compound  space group  theory  remark  ΔE<sub>mix</sub> vs. I4/mmm Pt<sub>2</sub>Pd and I4/mmm Pt<sub>2</sub>Au [meV atom⁻¹]
Pt-Pd-Au compound Pt<sub>4</sub>PdAu  P2/m, #10  optB88-vdW  doubtful: it includes the strain energy of another functional's geometry  -6.175